Simulation summary

Cr1 Hf2 Pt1 (P4/mmm); DFT-LDA (remark: doubtful: it includes the strain energy of another functional's geometry); ΔHf -0.5 eV/atom
LiNbIrAl (P-42m); r²SCAN; ΔHf -0.6 eV/atom